DFT results

Compound	Symmetry	Case	Method	Remark	Result
aqueous oxidation of the Si-Si bond of SiF-Si at a corner of a ten-atom cage cut from silicon and capped with H, as on a (111) face (a cluster model of silicon) by H2O2 with F⁻	-	3 additional explicit water molecules, 1 M preassociated etchant, stepwise oxidation	ωB97M-V/C-PCM//B3LYP-D4	this method missed its lab check	free energy of the pre-reaction complex with respect to the isolated reactants at 25 °C 30.1 kJ mol⁻¹; free energy of TS1 with respect to the isolated reactants at 25 °C (Si–O formation with 2 H transfers) 72.7 kJ mol⁻¹; relative Gibbs energy of the intermediate adduct (25 °C, separated reactants taken as zero) 33.2 kJ mol⁻¹; ΔG(TS2) vs. separated reactants (Si–O formation, Si–Si and O–O scission, H transfer, 25 °C) 71.7 kJ mol⁻¹; ΔG(separated reactants → product complex) at 25 °C -480.7 kJ mol⁻¹
bulk solid SnF4	I4/mmm	etch reaction SnF4(s) + N2H4(g) → SnF4(N2H4)(g)	ωB97M-V//r²SCAN+rVV10	only r2SCAN+rVV10 has a lab check's verdict	overall reaction energy per atom removed 0.62 eV
C	Fd-3m	Be on C's site next to N on C's site, charge +1, spin 1, about C3v symmetry, nucleus: C with 3 C at 1.49 to 1.51 Å and 1 Be at 1.71 Å, with the most spin, mean of 3 alike	r²SCAN on HSE06 geometries	in a test radical the isotropic part was over 25% off the all-electron value	A_iso(¹³C) 27.3 MHz; anisotropic ¹³C HFC A_aniso (A∥ = A_iso + 2A_aniso) 14.2 MHz
H adatom on free-standing monolayer WSi2N4	-	-	r²SCAN+rVV10	not checked against measurements	binding energy of the free neutral atom to the sheet (positive if bound) 0.76 eV
fluorinated bixbyite Y2O3(111), with 3.1 bridging F per nm²	-	F atom (in C5HF6O2; bonded to C; 1.6 Å above the adsorbate-free surface's top heavy atom; one of 2 alike) of reacted hexafluoroacetylacetone (enol) (split into C5HF6O2 (on Y) and H (on O)), coverage 0.52 per nm²	r²SCAN ΔSCF on r²SCAN+rVV10 geometries	not checked against measurements; other products may be lower	core-level F 1s binding-energy shift (relative to F bonded to C in gaseous Hhfac, F-C 1.35 Å) -0.83 eV; initial-state part of the F 1s shift (relative to F bonded to C in gaseous Hhfac, F-C 1.35 Å) 0.16 eV; final-state (screening) part of the F 1s shift (relative to F bonded to C in gaseous Hhfac, F-C 1.35 Å) -0.99 eV
rearranged configuration of clean monoclinic ZrO2(001) after F-for-O substitution (0.9 O nm⁻², 2 F per O)	-	1.07 nm^2 surface supercell	r²SCAN+rVV10	a rebuilt layer, which a real surface needn't reach; from a provisional projection	ICOHP_avg,before of retained Zr–O back bonds for surface Zr that ends up bonded to 1 added F -4.54 eV; mean ICOHP of remaining zirconium–oxygen back bonds after the modification at surface Zr attached to 1 added F -4.57 eV
hafnon (HfSiO4)	-	nitrogen on the oxygen site (N_O), total magnetic moment 1 μB for q = 0 and 0 μB for q = -1	HISS	such barriers missed their lab check, and real ones can be far lower	Marcus barrier for conduction-band electron capture by the 0 charge state 2.25 eV; classical hole-capture energy barrier from the crossing of the configuration-coordinate curves, initial charge -1 0.77 eV; hole capture barrier from Marcus theory (initial charge state -1) 0.74 eV
reaction AlH3(N(CH3)3)* → AlH3* + N(CH3)3* on Al/Co-terminated CoAl(110) precovered with 3.3 PF3 per nm²	-	cell cross-section 0.91 nm^2	optB88-vdW//rev-vdW-DF2	the same calculation in rev-vdW-DF2 missed its lab check on clean surfaces' barriers; no saddle, and the path may rise further	forward barrier on the proposed reaction coordinate, measured from the adsorbed reactant 1.07 eV; barrier along the proposed path, relative to the gas-phase reactant -2.30 eV
Ru(0001), with a full layer of H in fcc hollows	-	N atom (in a molecule with no bond to the surface; bonded to 2 C and Si) of intact adsorbed SiMe3(NEt2), coverage 0.99 per nm²	r²SCAN on r²SCAN+rVV10 geometries	at best metastable, as a reacted form is lower; the hole is probably overscreened in this small cell	Q_Bader of N (final state, incl. core-hole charge) -1.34 e; change in adsorbate Bader electron population from the ground state to the core-hole state (overestimates electron transfer) 0.23
hydroxylated (-111) surface of monoclinic HfO2 with 2.3 terminal and 2.3 bridging OH groups per nm²	-	surface Hf atom (bonded to 6 O, and to Cl of the adsorbate; 1.9 Å below the adsorbate-free surface's top heavy atom; one of 2 alike) beside reacted PCl3 (split into Cl2P (on Hf and O) and Cl (on Hf)), coverage 0.76 × 10¹⁴ cm⁻²	PBEsol ΔSCF on r²SCAN+rVV10 geometries	its lab check passed, but had no case like this; its calibration, in a metal, may not carry over; other products may be lower; less sure for a transition metal in a compound	Hf 4f7/2 BE (vs. E_vac of the adsorbate-free surface, one-point calibration to experiment) 20.99 eV
amorphous InGaZnO4 cooled from the melt at 3 K/ps	-	In atom (neighbours O at 2.04, 2.05, 2.09, 2.17 and 2.24 Å; nearest metal Ga at 3.06 Å; 2.64 Å from the defect) at interstitial H (charge +1; as a hydroxyl; nearest metals Ga at 2.4 Å, Zn at 2.5 Å, In at 2.6 Å, In at 3.1 Å and Zn at 3.1 Å)	HSE06 ΔSCF on r²SCAN geometries	not checked against measurements; a learned potential made the glass; without the cell's charged background, about 0.2 eV higher per unit of positive charge	core-electron binding energy shift ΔCEBE of In 3d from the In mean in the defect-free film 0.00 eV
(101) surface of α-cristobalite SiO2 with 4.9 Q³ silanols/nm²	-	band of the symmetric C-H stretch of CH3 bonded to Al (one mode per cell) at the reacting site after the step O-SiMe3* + AlMe2(OiPr) → O-AlMe(OiPr)* + SiMe4 (earlier: SiMe3(NMe2) binds at O-H and loses NMe2 as HNMe2), supercell cross-section 1.6 nm²	rev-vdW-DF2	not checked against measurements; the product may have lower forms	out-of-plane IR intensity per cell 2.5 km/mol
bond-breaking step HCOOH* → CHOH* + oxygen adatom on molybdenum (110) with a preadsorbed CO density of 10.7 nm⁻²	-	cell cross-section 1.12 nm^2	harmonic transition-state theory on rev-vdW-DF2	this method missed its lab check on clean surfaces' barriers; any barrier to entering the layer is left out	log10 of the probability of reaction per impinging gas molecule at 300 °C, provided the layer does not block it -5.7
Cu	Fm-3m	ordered alloy with Sc substituting for 1 of 16 Cu atoms, neutral Im-3m Cu15Sc cell	r2SCAN	good to about 1 Å³	(V_alloy − V_host) per Sc atom 9.5 Å3
(110) face of bare tantalum	-	ordered monolayer of the carboxylic acid C13H23F3O2 (R-COOH → RCOO* + ½ H2, R = 12,12,12-trifluorododecyl), 4.35 molecules per square nanometre, with 1 in the computational cell	rev-vdW-DF2	not checked against measurements; a carboxylate has bent over, and binds through its carbon too	reaction energy per molecule relative to the uncoated surface and gas-phase molecules (negative = favorable) -4.30 eV; ΔE_rxn per unit area (vs uncoated surface + gas, negative if exothermic) -18.7 eV/nm²
bare rutile GeO2(110)	-	etch step CF3I(g) → CF3 (on 1 O) + I (on 1 Ge) (CF3I breaking its C-I bond), 1.07 nm² cell	r²SCAN+rVV10	sensitive to the slab's thickness; charges from the smooth valence density	q_Bader(reacting Ge) at the TS 2.33 e; q_Bader(reacting O) at the TS -1.18 e; q_Bader(reacting C) at the TS 2.32 e; q_Bader(reacting I) at the TS -0.20 e
clean β-Ga2O3(010) surface	-	surface O atom (bonded to 2 Ga, and to Al of the adsorbate; level with the adsorbate-free surface's top heavy atom) beside reacted AlEt3 (split into C4H10Al (on Ga and O) and C2H5 (on Ga)), coverage 0.73 × 10¹⁴ cm⁻²	PBEsol ΔSCF on r²SCAN+rVV10 geometries	its lab check passed, but had no case like this; the surface is metastable, as it has a lower form; other products may be lower	O 1s BE (vs. E_vac of the adsorbate-free surface, one-point calibration to experiment) 536.84 eV; O 1s binding energy shift relative to the substrate peak 0.41 eV
(0001)-oriented α-Al2O3 with a hydroxylated surface (15.3 bridging OH sites/nm²)	-	band of the bend of OH bonded to two Al (the lower in wavenumber of 2 such; 2 modes per cell) at the reacting site before the step O-H* + Ru(EtCp)2 → O-Ru(EtCp)* + EtCpH, supercell cross-section 1.4 nm²	PBEsol	such values missed their lab check in r2SCAN+rVV10; less sure, as it couples to atoms that were held	harmonic band position averaged over modes with intensities as weights 761 cm^-1
4H-SiC	P63mc	arsenic-chlorine pair (As_Si–Cl_C), global-minimum configuration found for each charge state	HSE06	not checked against measurements	minimum principal component of the elastic dipole tensor for q = 0 (positive = expansive) 20.9 eV; middle principal value of the elastic dipole tensor P_ij at q = 0 (positive = expands the crystal) 25.2 eV; largest eigenvalue of the defect force-dipole tensor at charge 0 (positive when the defect expands the lattice) 26.5 eV
Ta2N	P-31m	hafnium on the tantalum site (Hf_Ta)	optB86b-vdW on r²SCAN geometries	not checked against measurements	defect formation energy of dissolved Hf, chemical potentials fixed by bulk Hf and bulk Ta -0.65 eV
H/Ge(110) (H-capped everywhere but the reacting site)	-	band of the wag of H bonded to B and Ge (mixed with the rock of BH2 bonded to two Ge; twist of BH2 bonded to two Ge; one mode per cell) at the reacting site after the step B2H6(g) → BH3* + BH3(g) (at two bonded surface atoms (bare Ge and bare Ge)), supercell cross-section 1.4 nm²	rev-vdW-DF2	the product may have lower forms	harm. freq. 379 cm^-1
amorphous mixed oxide of indium, gallium and zinc in the atomic proportions 3:2:1	-	O atom (bonded to 2 In, 1 Ga and 1 Zn; 2.88 Å from the defect) at an O vacancy with one H 2.3 Å away (charge -1; as H on metal; the missing O was bonded to 2 In and 2 Ga; the metals nearest to the vacant site are In at 1.8 Å, Ga at 2.2 Å, In at 2.4 Å, Ga at 2.4 Å and In at 2.8 Å)	LAK on r²SCAN geometries	such values missed their lab check; a learned potential made the glass; metals trap two of the electrons, and in HSE06 such forms are almost never as stable as charge +1	¹⁷O quadrupole coupling C_Q (eQV_zz/h) 2.44 MHz
amorphous indium gallium oxide with an atomic In:Ga ratio of 1:5	-	O atom (bonded to 1 In and 2 Ga at 1.87 to 2.12 Å), quenched structure 6, no defects	LAK on r²SCAN geometries	such values missed their lab check; a learned potential made the glass	¹⁷O quadrupole coupling C_Q (eQV_zz/h) 5.19 MHz
bond-breaking step CH3CH(CH3)OH* → CH3C(CH3)OH* + hydrogen adatom on iridium (111) with a preadsorbed PF3 density of 2.9 nm⁻²	-	cell cross-section 1.03 nm^2	harmonic transition-state theory on rev-vdW-DF2	this method missed its lab check on clean surfaces' barriers; any barrier to entering the layer is left out; may be too fast, as any rise to the separated fragments isn't counted	log10 of the probability of reaction per impinging gas molecule at 300 °C, provided the layer does not block it -0.8
a free-standing (110) film of 8 cation layers cut from monoclinic (P21/c) Hf0.5Zr0.5O2	-	Hf and Zr in alternate planes, with 1 × (O replaced by 2 Cl) on each face per 38 Å² cell	r²SCAN+rVV10	not checked against measurements; the k-mesh can miss a band edge	ionisation energy I measured to the upper of the slab's two vacuum levels 8.43 eV; surface ionization potential on the side where the vacuum level lies lower 8.29 eV; E_vac − E_CBM at the surface with the higher vacuum level 4.59 eV; E_EA on the low-vacuum-level side of the slab 4.45 eV; calculated E_gap (counting any surface states) 3.84 eV
reaction Mo(CH3NCH2)(N(CH3)2)* → Mo(N(CH3)2)* + CH3NCH2* on Si-terminated Mo5Si3(110)	-	-	rev-vdW-DF2	this method puts whole depositions too far uphill	surface reaction energy ΔE, each adsorbate in its own cell -0.23 eV
amorphous indium gallium oxide with an atomic In:Ga ratio of 1:1	-	O atom (bonded to 2 In and 1 Ga; 1.76 Å from the defect) at an O vacancy holding two H (charge +2; as one H on metal and a hydroxyl; the missing O was bonded to 3 In and 1 Ga; nearest metals In at 2.0 Å, In at 2.2 Å, Ga at 2.4 Å, In at 2.8 Å and In at 3.8 Å)	HSE06 on r²SCAN geometries	such values missed their lab check; a learned potential made the glass	¹⁷O quadrupole coupling C_Q (eQV_zz/h) 5.06 MHz
gas-phase abstraction Ir(acac)3 + OH → Ir(CH3C(O)CHC(CH2)O)(acac)2 + H2O	-	acac: acetylacetonate	ωB97X-D3(BJ)	-	Hirshfeld charge of Ir in the first product 0.37 e; O-H bond length in the second product (bond formed by the reaction) 0.96 Å; second-product Mayer bond order for the newly created O–H bond 1.00; charge on the oxygen centre in the second product by Hirshfeld partitioning -0.33 e
Ru diffusion along the Σ3(112)[1-10] symmetric tilt GB in fcc Rh	-	-	RPBE	the same calculation in r2SCAN missed its lab check; not relaxed in its magnetic state	activation energy difference relative to bulk diffusion, along the easiest direction -1.23 eV; activation energy in the easiest direction minus the bulk value, plus the segregation energy -1.25 eV
wurtzite AlN	P63mc	Cr on Al's site, charge 0, spin 3/2, about Cs symmetry, nucleus: Al with 4 N at 1.88 to 1.89 Å, 3.05 Å from the atom with the most spin	HSE06	the isotropic part lacks core polarization	²⁷Al isotropic hyperfine coupling constant 5.10 MHz; b(²⁷Al) = (A_∥ − A_iso)/2 0.81 MHz
otherwise bare GaP(001)(2×4) mixed-dimer surface	-	reaction AsH3(g) + CH3* → AsH2* + CH4(g) (exchange with a surface group; the molecule's H atom bonds to the surface group's C atom, and the rest of the molecule stays on the surface) at a surface Ga atom, P-H at a neighbouring site, 2.36 nm² periodic surface cell	transition-state theory on rev-vdW-DF2//r²SCAN+rVV10	not checked against measurements; the barrier may be largely the molecule's release from another site	log rate (base 10, s⁻¹ per free site) with the gas at 1 Torr as the initial state, at 400 °C -7.1; log rate (base 10, s⁻¹ per free site) with the gas at 1 Torr as the initial state, at 550 °C -5.5; log rate (base 10, s⁻¹ per free site) with the gas at 1 Torr as the initial state, at 700 °C -4.3; log10 of the rate coefficient in s⁻¹ for crossing the barrier out of the adsorbed state at 400 °C -0.1; log10 of the rate coefficient in s⁻¹ for crossing the barrier out of the adsorbed state at 550 °C 2.0; log10 of the rate coefficient in s⁻¹ for crossing the barrier out of the adsorbed state at 700 °C 3.5
antipolar orthorhombic (Pbca) Hf0.5Zr0.5O2 with Sr on 3.12% of cation sites, compensating vacancies on 1.56% and uncompensated vacancies on 1.56% of O sites	-	cell and ions relaxed to zero stress, single Zr16Hf15SrO62 SQS cell	LDA	not checked against measurements	calculated E_gap (counting any defect levels) 1.20 eV